First-principles data

At the PBEsol (partly with r2SCAN force constants) + T-matrix and Boltzmann transport level, interstitial P in 3C-SiC (F-43m) (charge +1, no free-carrier scattering, 1e20 defects/cm³) (remark: the same calculation in r2SCAN missed its lab check on dopants that give free carriers; the defect's scattering is probably a little low; from a small supercell, whose images affect the defect strongly) shows a mean phonon-defect scattering rate from the force-constant change alone (2 THz) of 0.72 ns⁻¹, a mean phonon-defect scattering rate from the force-constant change alone (3 THz) of 4.9 ns⁻¹, a mean phonon-defect scattering rate from the force-constant change alone (4 THz) of 26 ns⁻¹, a mean phonon-defect scattering rate from the force-constant change alone (6 THz) of 250 ns⁻¹, a mean phonon-defect scattering rate from the force-constant change alone (8 THz) of 190 ns⁻¹ and a mean phonon-defect scattering rate from the force-constant change alone (12 THz) of 140 ns⁻¹.